We ran r2SCAN+rVV10 on gold(111) grown on aluminum nitride (10-10) (remark: this method failed a lab check: work of separation) and found that its ideal work of separation (W_sep) is 1.86 J/m². We ran r2SCAN+rVV10 on yttrium scandate (100) grown on strontium titanate (110) and found that its ideal work of separation (W_sep) is 2.82 J/m², its shortest nearest-neighbor distance across the interface is 1.98 Å and its interface dipole Δ is -0.283 eV. We ran r2SCAN+rVV10 on hexagonal gallium nitride (10-10) grown on cubic hafnium oxide (111) and found that its ideal work of separation (W_sep) is 1.75 J/m², its shortest nearest-neighbor distance across the interface is 1.93 Å and its interface dipole Δ is 0.232 eV. We ran r2SCAN+rVV10 on monoclinic zirconia(11-1) grown on bismuth dioxide (11-1) and found that its ideal work of separation (W_sep) is 0.903 J/m², its shortest nearest-neighbor distance across the interface is 2.11 Å and its interface dipole Δ is 0.570 eV. We ran r2SCAN+rVV10 on potassium bromide (110) grown on AgCd₂GaS₄(100) and found that its ideal work of separation (W_sep) is 0.338 J/m², its shortest nearest-neighbor distance across the interface is 2.82 Å and its interface dipole Δ is -1.55 eV. When MgCu₂(110) grown on tantalum(110) is calculated with r2SCAN+rVV10, the ideal work of separation (W_sep) is 3.53 J/m², the shortest nearest-neighbor distance across the interface is 2.41 Å and the Φ(MgCu₂) − Φ(Ta) is -0.883 eV. We ran r2SCAN+rVV10 on I-42d CdSnAs2(101) on P-3m1 MgAl2C2(0001) and found that its ideal work of separation (W_sep) is 0.831 J/m², its shortest nearest-neighbor distance across the interface is 2.17 Å and its interface dipole Δ is 0.815 eV. We ran r2SCAN+rVV10 on monoclinic zirconia(110) grown on tetragonal germanium dioxide (100) and found that its ideal work of separation (W_sep) is 0.953 J/m², its shortest nearest-neighbor distance across the interface is 1.82 Å and its interface dipole Δ is -1.88 eV. When nickel antimonide (10-11) grown on cubic zinc sulfide (110) is calculated with r2SCAN+rVV10 (remark: this method failed a lab check: work of separation), the ideal work of separation (W_sep) is 0.894 J/m². We ran r2SCAN+rVV10 on iridium(001) deposited on polar orthorhombic hafnia-type hafnium oxide (100) (remark: this method failed a lab check: a work of adhesion's change between two substrates) and found that its separation work is 1.97 J/m², its min(W_sep, 2γ_metal) is 1.97 J/m² and its Young's contact angle is 116 °. When Fm-3m SrO(100) on Fd-3m MgIn2S4(100), fit 2 is calculated with r2SCAN+rVV10, the ideal work of separation (W_sep) is 0.368 J/m², the shortest nearest-neighbor distance across the interface is 2.07 Å and the interface dipole Δ is -1.90 eV. When sodium bromide (100) grown on cesium chloride (110), coincidence cell 2 is calculated with r2SCAN+rVV10, the ideal work of separation (W_sep) is 0.211 J/m², the shortest nearest-neighbor distance across the interface is 2.84 Å and the interface dipole Δ is 0.762 eV.